EuOBr (europium(III) oxybromide) [P4/nmm, #129], (101) slab, 10.6 Å thick film by HSE06 (remark: doubtful: it includes the strain energy of another functional's geometry) => γ_surf 0.80 J m-2
LaCuO3(010) [Ama2, #40], 12.7 Å thick film by HSE06 => γ_surf 0.98 J m-2
Sc4AgZn(110) [P4/mmm, #123], 6.9 Å thick film by r2SCAN => γ_surf 1.17 J m-2
Nb8In(110) [I4/mmm, #139], 13.9 Å thick film by PBEsol => γ_surf 2.69 J m-2
K3InBr4 [I4/mmm], (100) surface, 6.5 Å film by r2SCAN => γ_surf 0.11 J m-2
YInV2O8 [I-4m2], (100) surface, 3.5 Å film by HSE06 => γ_surf 0.62 J m-2
Hg5S3Se2 [C2], (100) surface, 9.5 Å film by WC (remark: doubtful: it includes the strain energy of another functional's geometry) => γ_surf 0.40 J m-2
V2In(100) [I4/mmm, #139], 4.7 Å thick film by PBEsol => γ_surf 2.10 J m-2
AgCuAu2Sn2 [Immm], (001) surface, 6.8 Å film by LDA (VWN) (remark: doubtful: it includes the strain energy of another functional's geometry) => γ_surf 0.84 J m-2
Ba3ZnN2O(110) [P4/mmm, #123], 5.7 Å thick film by r2SCAN => γ_surf 0.35 J m-2
ScAgZnAl(110) [F-43m, #216], 4.5 Å thick film by SevenNet-0 (machine-learned potential) => γ_surf 1.03 J m-2
Pb7S5Se2(100) [P-1, #2], 8.2 Å thick film by HISS (remark: doubtful: it includes the strain energy of another functional's geometry) => γ_surf 0.33 J m-2
Ta8Nb3 [C2/m], (110) surface, 4.4 Å film by PET-OMat-S (machine-learned potential) => γ_surf 2.40 J m-2
Fe2Pd6Cu [Fmmm], (100) surface, 5.8 Å film by HSE06 (remark: doubtful: it includes the strain energy of another functional's geometry) => γ_surf 1.58 J m-2
RbO2F2(100) [C2/m, #12], 13.3 Å thick film by HSEsol (remark: doubtful: it includes the strain energy of another functional's geometry) => γ_surf -0.12 J m-2
PdAuAgIn [I-4m2], (100) surface, 8.3 Å film by SevenNet-l3i5 (machine-learned potential) => γ_surf 0.84 J m-2
Bi2Ge2O7(110) [C2/m, #12], 17.0 Å thick film by r2SCAN+D3(BJ) => γ_surf 0.59 J m-2
Y2Pd2In(100) [P4/mbm, #127], 11.5 Å thick film by HSE06 (remark: doubtful: it includes the strain energy of another functional's geometry) => γ_surf 1.35 J m-2
Zr5TaZn4(110) [P4/mmm, #123], 7.1 Å thick film by r2SCAN+D3(BJ) => γ_surf 2.13 J m-2
Ca3Mg2In2 [Immm], (010) surface, 10.0 Å film by PBEsol => γ_surf 0.83 J m-2
Hf2WIrO8(100) [Cmm2, #35], 10.2 Å thick film by MACE-MPA-0 (machine-learned potential) => γ_surf 1.07 J m-2
NbNi3(001) [Pmmn, #59], 13.5 Å thick film by PBEsol => γ_surf 2.74 J m-2
TaAlB(100) [Cmcm, #63], 8.2 Å thick film by HSE06 (remark: doubtful: it includes the strain energy of another functional's geometry) => γ_surf 3.19 J m-2
TaMo(100) [C2/m, #12], 15.9 Å thick film by PET-MAD-S 1.6 (machine-learned potential) => γ_surf 3.10 J m-2